Computed values

Nb₂Mo₂AgCu₃ (space group P4mm, No. 99) ((001) biaxial strain, ε∥ = +1.6%, ε⊥ = 0) was studied in AM05, where its theoretical electronic band gap equals 0.00 eV.

Within M11, C10H10Cl2CdN6O2 (space group P-1) is found to have a theoretical electronic band gap of 8.92 eV.